| crystal | space group | case | theory | lowest optical phonon at the zone centre (negative if imaginary) [cm⁻¹] |
|---|---|---|---|---|
| Fe3Al | #225 | at 5 GPa | MEAM (force field) | 244.2 |